First-principles data

## Pd_2 on clean GaAs(110), before reaction with the surface
r2SCAN+rVV10 results
remark: this method missed its lab check; an atom lies within the surface
flat-lying to heaped or upright conversion energy: 0.69 eV

## abstraction reaction Al(C2H5)3 + Cl → Al(C2H4)(C2H5)2 + HCl in the gas phase
CCSD(T)//ωB97X-D3(BJ) results
H(products) − H(reactants) at 298 K: -65.4 kJ mol⁻¹